DFT results

crystal & symmetry & system & functional & remark & result \\
\hline
clean (110) facet of W & - & inhibitor layer of 1,3-dimethylimidazol-2-ylidene (bound by IMe → C5H7N2* + ½ H2), slab cell with a surface area of 1.48 nm² & r2SCAN+rVV10 & this method missed its lab check on layers' densities and losses; the full layer is bonded otherwise than a lone molecule & reaction energy per added molecule from 2.7 to 3.4 per nm² -1.81 eV; reaction energy per added molecule from 3.4 to 4 per nm² -1.17 eV \\
the reaction CF3C(O)2CC(CF3)O* → CC(CF3)O* + CF3C(O)O* on Rh(211) & - & - & harmonic transition-state theory on rev-vdW-DF2 & this method missed its lab check on barriers & log10 of the rate constant of the forward reaction in s⁻¹ at 200 °C 10.3; log10 of the rate constant of the forward reaction in s⁻¹ at 300 °C 10.8; log10 of the rate constant of the forward reaction in s⁻¹ at 400 °C 11.2; log10 k$_b$ (s⁻¹ per site, unit coverages) at 300 °C -6.8 \\
β-gallium oxide & No. 12 & Ga vacancy, charge +1, spin 1, on the Ga site with 4 O at a mean 1.84 Å, about C1 symmetry, nucleus: O with 2 Ga at 1.97 to 1.99 Å, with the most spin & hybrid DFT (HSE06) & a lower, rearranged state exists; the state is in doubt & ¹⁷O isotropic hyperfine coupling constant -23.0 MHz; ¹⁷O anisotropic HFCC A$_{aniso}$ (A∥ = A$_{iso}$ + 2A_aniso) -68.0 MHz; ¹⁷O quadrupole coupling constant -14.8 MHz; electric field gradient asymmetry parameter 0.29; N↑ − N↓ in the atom's Voronoi cell 0.940 electrons; s-projected spin magnetization within the atom's PAW sphere 0.013 electrons \\
fcc aluminum & - & diffusion of Al-site Pt via Al vacancies, path: the lowest for long-range travel & DFT (r2SCAN) & the same calculation in PBEsol missed its lab check & lowest principal value of the migration dipole tensor, P$_{saddle}$ − ⟨P$_{ground}$⟩ with the ground state averaged over its orientations (positive when it dilates the lattice) 1.5 eV; second-largest eigenvalue of the migration dipole tensor P$_{sad}$ − ⟨P$_{gs}$⟩, ground state averaged over its orientations, positive sign for dilation 5.5 eV; maximum eigenvalue of the elastic dipole difference P$_{saddle}$ − ⟨P$_{gs}$⟩, with ⟨ ⟩ the average over orientations (positive = expansive) 6.8 eV \\
an isolated pair of neutral S and K atoms & - & lowest electronic state found, head-on collision, by centre-of-mass energy & scalar-relativistic CCSD(T) & not checked against measurements & internuclear separation at closest approach for E = 1 eV 1.922 Å; internuclear separation at closest approach for E = 3 eV 1.793 Å; internuclear separation at closest approach for E = 10 eV 1.537 Å; internuclear separation at closest approach for E = 30 eV 1.239 Å; internuclear separation at closest approach for E = 100 eV 0.961 Å; internuclear separation at closest approach for E = 300 eV 0.696 Å \\
dissociation step *CCHCHCCHO → *CCHCHC + *HCO on the (111) facet of Ir & - & - & rev-vdW-DF2 & - & C···C distance in the TS, breaking bond 1.88 Å; imaginary frequency of the transition state (magnitude, rigid slab) 414 cm⁻¹; net Bader charge of the adsorbate at the transition state -0.90 e; zero-point vibrational energy correction to the forward reaction barrier -0.06 eV \\
ZrO$_2$ (Pca2₁) & - & stress-free, single domain, axis 1 the long one and 3 along the polarization as counted from fluorite & r2SCAN+rVV10 & not checked against measurements & piezoelectric strain constant d$_{33}$ -2.7 pm/V; piezoelectric strain constant d$_{31}$ -2.4 pm/V; piezoelectric strain constant d$_{32}$ -3.1 pm/V; piezoelectric strain constant d$_{15}$ -2.8 pm/V; piezoelectric strain constant d$_{24}$ 8.3 pm/V; thin-film piezoelectric coefficient d33,f along c, substrate-clamped -4.43 pm/V \\
A-type lanthanum oxide & - & Zr-on-La substitution, N↑ − N↓ equivalent to 0 μB at q = +1 and 1 μB at q = 0, higher-lying local minimum at q = +1 & DFT (r2SCAN) & from an extrapolated curve; such barriers missed their lab check, and real ones can be far lower & classical thermal barrier for electron capture from the 1D configuration-coordinate model, starting charge state +1 0.10 eV; activation barrier for capture of an electron at charge +1, Marcus model 0.12 eV \\
gas-phase reaction MoO2Br2 + Si(OOH)(OSiH3)3 → MoO2(OOSi(OSiH3)3)Br + HBr & - & second reactant: a molecular model of a hydroperoxide; surface modeled: silica & transition-state theory with Eckart tunneling on ωB97M-V//ωB97X-D3(BJ) & not checked against measurements; another of the model's groups binds in the highest saddle, which may lie too low & high-pressure-limit log₁₀(reaction efficiency per collision) at 100 °C -11.5; high-pressure-limit log₁₀(reaction efficiency per collision) at 200 °C -10.7; high-pressure-limit log₁₀(reaction efficiency per collision) at 300 °C -10.1; high-pressure-limit log₁₀(reaction efficiency per collision) at 400 °C -9.7 \\
bare (010) surface of NiSi (space group Pnma, b < a and b < c) & - & surface Ni atom (bonded to 4 Si, and to Cl of the adsorbate; 0.2 Å above the adsorbate-free surface's top heavy atom; one of 2 alike) beside intact adsorbed SiMeCl3, at a coverage of 0.89/nm² & PBEsol ΔSCF on r2SCAN+rVV10 geometries & its lab check passed, but had no case like this; the thin slab distorts; the surface is metastable, as it has a lower form; at best metastable, as a reacted form is lower & Ni 2p3/2 core-level shift with respect to the substrate line -0.84 eV \\
beta-silicon nitride & - & nitrogen–silicon divacancy, N site type: 3 × Si at mean 1.73 Å, spin polarization 1 μB at q = 0 and 0 μB at q = -1, metastable minimum used for q = -1 & DD-r2SCAN & from an extrapolated curve; such barriers missed their lab check, and real ones can be far lower & height of the crossing point above the initial-state minimum in the configuration coordinate diagram, hole capture at q = -1 0.83 eV \\
chain-C6 adsorbed on Al/Ni-terminated NiAl(110) & - & chain-C6: a chain of bare carbon atoms & optB88-vdW//rev-vdW-DF2 & the same calculation in rev-vdW-DF2 missed its lab check & E$_{form}$ using CH$_4$ gas and H$_2$ gas as references 11.61 eV \\
a-InGaZnO$_4$ (cooling rate 3 K/ps) & - & O atom (bonded to 1 Ga and 3 Zn; 3.59 Å from the defect) at interstitial H (charge -1; as H on metal; nearest metals Ga at 1.6 Å, Zn at 2.0 Å, Ga at 2.7 Å, Ga at 2.8 Å and Zn at 3.0 Å) & DFT (r2SCAN) & such values missed their lab check; a learned potential made the glass; usually not the lowest form at this charge & ¹⁷O NMR quadrupolar coupling parameter C_Q 3.28 MHz; quadrupolar asymmetry parameter η$_Q$ 0.75 \\
aqueous-phase scission of the germanium–silicon bond in GeH(GeH$_3$)$_2$-SiH$_3$ (a molecular model for SiGe) by the HF$_2$⁻ ion & - & extra explicit H2O: 3, etchant: 1 mol/L, pathway: direct, no adduct & PBE0-D3(BJ)/SMD//B3LYP-D4 & this method missed its lab check; no saddle was found, so a constrained structure stands in for it & ΔG(TS1) vs. separated reactants (Ge-F forms, Ge-Si breaks, 25 °C) 183.7 kJ/mol \\
an extra Mo atom in silicon-rich hydrogenated amorphous silicon nitride (SiN:H) with 13% H & - & mean over cells' lowest sites & DD-PBE0 on r2SCAN geometries & not checked against measurements; the glass is a bond-switching model; charge or spin leaves the guest in some cells; inside a band & ε(4+/3+) − E$_v$ -0.85 eV \\
uncovered (110) face of molybdenum & - & O atom (bonded to C, and to Mo of the surface; accepting an H bond from O) of intact adsorbed acetylacetone (enol), at a coverage of 0.89/nm² & r2SCAN ΔSCF on r2SCAN+rVV10 geometries & its lab check passed, but had no case like this & binding energy E$_b$ of the oxygen 1s level with respect to the Fermi energy after calibration to one experimental line 531.17 eV \\